{"compound": "YScAl4N6", "space_group": "Pm", "system": "+2.4% uniaxial strain along [001]", "method": "DFT (PBEsol)", "longest distance from Al to its first shell of neighbours [Å]": 2.301, "mean transverse strain [%]": -0.338}
{"compound": "LiCu3", "space_group": "#221", "method": "DFT (PBEsol)", "volume [Å³ per atom]": 11.6}
{"compound": "simple cubic barium bismuthate", "method": "DFT (PBEsol)", "density of states within about 0.2 eV of the Fermi level [states/eV per atom]": 0.161, "shear modulus (Hill average) [GPa]": 61.80, "Young's modulus (Hill average) [GPa]": 158.2, "elastic constant C11 [GPa]": 234.4, "elastic constant C12 [GPa]": 62.35, "elastic constant C44 [GPa]": 49.41}
{"compound": "Mo2WTaS8", "space_group": "#156", "method": "rVV10", "elastic constant C33 [GPa]": 58.73, "elastic constant C44 [GPa]": 11.67, "Poisson's ratio (Hill average)": 0.257}
{"compound": "rhombohedral AlBiO3", "system": "-1.2% [11-20] uniaxial strain", "method": "r2SCAN meta-GGA", "volume [Å³ per atom]": 11.0}
{"compound": "rock salt plutonium monoantimonide", "system": "(001)-plane biaxial strain: +2.25%", "method": "DFT (PBEsol)", "density [g/cm³]": 10.08, "mean distance to the nearest neighbour [Å]": 3.064, "shortest distance from Sb to its first shell of neighbours [Å]": 3.064, "longest distance from Sb to its first shell of neighbours [Å]": 3.136, "strain normal to the (001) plane [%]": -0.117, "experiment": "unstrained PuSb (fcc, Fm-3m): density = 9.86 g/cm³"}
{"compound": "NbVInC", "space_group": "P-3m1", "method": "SevenNet-l3i5 (machine-learned potential)", "formation energy [eV per atom]": -0.41}
{"compound": "ZnAl2O4 (zinc aluminate)", "space_group": "#63", "method": "SevenNet-0 (machine-learned potential)", "formation energy [eV per atom]": -2.49, "experiment": "ZnAl2O4 (gahnite, Fd-3m): formation enthalpy = -493.6 kcal/mol (298 K)"}
{"compound": "Al5Cu2", "space_group": "#166", "system": "(0001)-plane biaxial strain: -1.6%", "method": "r2SCAN meta-GGA", "strain normal to the (0001) plane [%]": 0.935}
{"compound": "RhHgSi2", "space_group": "#129", "method": "HSE06 hybrid DFT", "density of states within about 0.2 eV of the Fermi level [states/eV per atom]": 0.278}
{"compound": "TaCrMg2N4", "space_group": "#10", "system": "ε = +1.5% along [100], all other strain components zero", "method": "DFT (PBEsol)", "largest spin moment on one atom [μB]": 2.444, "energy relative to the unstrained cell [meV/atom]": 2.865, "uniaxial stress, positive in tension [GPa]": 6.414}
{"compound": "CuC2N3", "space_group": "Cmcm", "system": "-2% uniaxial strain along [001]", "method": "r2SCAN+D3(BJ)", "electron effective mass [electron masses]": 0.38}